{"compound": "CsSCN (cesium thiocyanate)", "space_group": "Pnma, no. 62", "method": "r2SCAN+rVV10 and r2SCAN", "strongest IR peak position [cm^-1]": 2094, "IR intensity of the most intense mode [km/mol]": 464, "total infrared intensity [km/mol]": 970, "highest LO frequency of the IR-active modes [cm^-1]": 2112}
{"compound": "AsMg2O6Sb", "space_group": "Cmcm, no. 63", "method": "DFT-r2SCAN", "strongest IR peak position [cm^-1]": 300, "IR intensity of the most intense mode [km/mol]": 1464, "total infrared intensity [km/mol]": 6047, "highest LO frequency of the IR-active modes [cm^-1]": 989}
{"compound": "LiO6ScSi2 pyroxene", "space_group": "C2/c, no. 15", "method": "DFT-r2SCAN", "strongest IR peak position [cm^-1]": 870, "IR intensity of the most intense mode [km/mol]": 1476, "total infrared intensity [km/mol]": 8648, "highest LO frequency of the IR-active modes [cm^-1]": 1166}
{"compound": "Mg3TeO6 (magnesium orthotellurate)", "space_group": "R3, no. 146", "method": "DFT-r2SCAN", "strongest IR peak position [cm^-1]": 454, "IR intensity of the most intense mode [km/mol]": 1229, "total infrared intensity [km/mol]": 6114, "highest LO frequency of the IR-active modes [cm^-1]": 771}
{"compound": "Eu4OCl6", "space_group": "P63mc", "method": "r2SCAN+rVV10 and HSE06", "strongest IR peak position [cm^-1]": 380, "IR intensity of the most intense mode [km/mol]": 625, "total infrared intensity [km/mol]": 2287, "highest LO frequency of the IR-active modes [cm^-1]": 407}
{"compound": "Mg2MnSe3", "space_group": "Imm2", "method": "r2SCAN+rVV10 and HSE06", "strongest IR peak position [cm^-1]": 283, "IR intensity of the most intense mode [km/mol]": 386, "total infrared intensity [km/mol]": 1469, "highest LO frequency of the IR-active modes [cm^-1]": 335}
{"compound": "S4Se2W3", "space_group": "P-6m2, no. 187", "method": "r2SCAN+rVV10 and r2SCAN", "strongest IR peak position [cm^-1]": 253, "IR intensity of the most intense mode [km/mol]": 31.2, "total infrared intensity [km/mol]": 47.7, "highest LO frequency of the IR-active modes [cm^-1]": 433}
{"compound": "Ga2S2Se", "space_group": "I41md, no. 109", "method": "r2SCAN+rVV10 and r2SCAN", "strongest IR peak position [cm^-1]": 273, "IR intensity of the most intense mode [km/mol]": 557, "total infrared intensity [km/mol]": 1219, "highest LO frequency of the IR-active modes [cm^-1]": 386}
{"compound": "beta-TiBr3", "space_group": "P63/mcm", "method": "r2SCAN+U+rVV10 and HSE06", "strongest IR peak position [cm^-1]": 200, "IR intensity of the most intense mode [km/mol]": 500, "total infrared intensity [km/mol]": 772, "highest LO frequency of the IR-active modes [cm^-1]": 316}
{"compound": "zinc manganese oxide Zn3Mn9O16", "space_group": "P-4m2, no. 115", "method": "r2SCAN+U and HSE06", "strongest IR peak position [cm^-1]": 500, "IR intensity of the most intense mode [km/mol]": 10153, "total infrared intensity [km/mol]": 18330, "highest LO frequency of the IR-active modes [cm^-1]": 721}
{"compound": "Ca2(CO3)F2", "space_group": "Pbcn", "method": "DFT-r2SCAN", "strongest IR peak position [cm^-1]": 1450, "IR intensity of the most intense mode [km/mol]": 1138, "total infrared intensity [km/mol]": 4256, "highest LO frequency of the IR-active modes [cm^-1]": 1569}
{"compound": "BaMgCo2F8", "space_group": "P-1", "method": "r2SCAN+U and HSE06", "strongest IR peak position [cm^-1]": 418, "IR intensity of the most intense mode [km/mol]": 557, "total infrared intensity [km/mol]": 2852, "highest LO frequency of the IR-active modes [cm^-1]": 559}